DFT results

Task: estimate the HSE06 on r2SCAN geometries result for an O atom (bonded to 2 In and 1 Ga; 3.04 Å from the defect) at interstitial H (charge +1; as a hydroxyl; nearest metals Ga at 2.4 Å, Zn at 2.6 Å, Ga at 2.6 Å, In at 2.7 Å and In at 2.7 Å) in melt-quenched amorphous InGaZnO4 (quench rate 270 K/ps) (remark: such values missed their lab check; a learned potential made the glass).
Answer: ¹⁷O C_Q 5.38 MHz